Simulation summary

## Mo2CoS4 (001) (C2/m), 10.8 Å thick layer
LDA results
DOS near EF (about ±0.2 eV): 0.760 states/eV per atom

## Co2Pd, (110)-cut slab, approximately 7 Å thick, {100} in cubic notation
PBE results
DOS near EF (about ±0.2 eV): 1.061 states/eV per atom
near-EF spin polarization: -69.17 %
largest atomic spin magnetic moment: 1.943 μB

## FeB-type HfSi (100), 6.9 Å thick layer
optB88-vdW results
DOS near EF (about ±0.2 eV): 0.498 states/eV per atom

## NbTaO4 (Cm)
PBE+D3(BJ) results
DOS near EF (about ±0.2 eV): 0.558 states/eV per atom

## HfNi2Si2 (I4/mmm), (100) surface, 3.7 Å film
PBE results
DOS near EF (about ±0.2 eV): 0.605 states/eV per atom

## rutile-type PdF2 (P42/mnm), (001) surface, 5.2 Å film
PBEsol results
DOS near EF (about ±0.2 eV): 0.880 states/eV per atom

## MoCo2B4 (Immm), (001) surface, 12.4 Å film
PBE results
DOS near EF (about ±0.2 eV): 0.416 states/eV per atom

## Ta3Ge4Si2 (001) (C2), 13.4 Å thick layer
PBEsol results
DOS near EF (about ±0.2 eV): 0.630 states/eV per atom

## 1T-TaSe2, isolated sheet, 1 ML
PBE+D3(BJ) results
DOS near EF (about ±0.2 eV): 0.608 states/eV per atom

## LaPd2Sb2 (100) (P4/nmm), 9.4 Å thick layer
PBE results
remark: doubtful: the average over energy may be far from the value at the Fermi level itself, and can even change the other way
DOS near EF (about ±0.2 eV): 0.534 states/eV per atom

## PaC2, (001) film, about 9 Å thick, with Ge for the outermost C
PBEsol results
remark: doubtful
DOS near EF (about ±0.2 eV): 0.552 states/eV per atom

## AgInSn (P3m1)
PBEsol results
DOS near EF (about ±0.2 eV): 0.365 states/eV per atom
mean magnitude of the group velocity on the Fermi surface: 10.50 10⁵ m/s
Voigt–Reuss–Hill shear modulus: 16.05 GPa
Young's modulus E in the Hill approximation: 44.25 GPa
elastic stiffness coefficient c11: 71.60 GPa
elastic stiffness coefficient c12: 46.59 GPa

## 1T-TiSe2 (P-3m1), isolated sheet, 4-layer-thick film
LDA results
DOS near EF (about ±0.2 eV): 0.319 states/eV per atom

## TiMoSi2 (010) (P-6m2), 7.3 Å thick layer
PBEsol results
DOS near EF (about ±0.2 eV): 0.803 states/eV per atom

## hexagonal close-packed Rh (0001), 4.4 Å thick layer
revPBE results
DOS near EF (about ±0.2 eV): 1.996 states/eV per atom

## FeSe (P4/nmm)
LDA results
remark: doubtful
DOS near EF (about ±0.2 eV): 0.744 states/eV per atom
mean magnitude of the group velocity on the Fermi surface: 2.513 10⁵ m/s

## Hf4ZrN5 (010) (Immm), 9.1 Å thick layer
r²SCAN results
DOS near EF (about ±0.2 eV): 0.410 states/eV per atom

## WTiO4 (Cmmm)
LDA results
DOS near EF (about ±0.2 eV): 0.622 states/eV per atom

## Ni3Pd (100) (Pmmn), 8.4 Å thick layer
PBE results
DOS near EF (about ±0.2 eV): 2.036 states/eV per atom
near-EF spin polarization: -82.18 %
largest atomic spin magnetic moment: 0.764 μB

## LaNi2SnSi (I4mm)
r²SCAN results
DOS near EF (about ±0.2 eV): 0.719 states/eV per atom

## CrB-type CaSi (100), 11.2 Å thick layer
PBEsol results
DOS near EF (about ±0.2 eV): 0.542 states/eV per atom

## LiMnAs (P4/nmm), (100) surface, 3.8 Å film
PBEsol results
remark: not the ground state
DOS near EF (about ±0.2 eV): 0.739 states/eV per atom
near-EF spin polarization: -27.31 %
largest atomic spin magnetic moment: 2.796 μB

## TiS (11-20) (P-6m2), 8.0 Å thick layer
PBE results
DOS near EF (about ±0.2 eV): 0.903 states/eV per atom

## rock salt ZrN (Fm-3m)
PBEsol results
DOS near EF (about ±0.2 eV): 0.327 states/eV per atom
mean magnitude of the group velocity on the Fermi surface: 10.31 10⁵ m/s

## HfTiB2 (100) (Pmn21), 9.4 Å thick layer
PBEsol results
DOS near EF (about ±0.2 eV): 0.585 states/eV per atom

## B20 NiSi (P213), (001) surface, 8.9 Å film
WC results
DOS near EF (about ±0.2 eV): 0.315 states/eV per atom

## WNbO4 (Cmmm)
PBEsol results
DOS near EF (about ±0.2 eV): 0.499 states/eV per atom

## TaNb3O8 (010) (Cmmm), 7.0 Å thick layer
r²SCAN results
DOS near EF (about ±0.2 eV): 0.520 states/eV per atom

## VNiSi (110) (F-43m), 3.8 Å thick layer
AM05 results
remark: doubtful
DOS near EF (about ±0.2 eV): 0.439 states/eV per atom
near-EF spin polarization: 52.07 %

## Ti2Pt2AlAs (100) (Pmn21), 5.8 Å thick layer
PBEsol results
remark: doubtful: the cells may differ in a second way, such as a distortion that only some of them made, so their differences needn't come from the stated change
DOS near EF (about ±0.2 eV): 0.838 states/eV per atom

## delafossite PdCoO2 (10-10), 6.6 Å thick layer
PBEsol results
DOS near EF (about ±0.2 eV): 0.708 states/eV per atom

## PtHg2GaPb2 (R-3m)
PBE results
DOS near EF (about ±0.2 eV): 0.380 states/eV per atom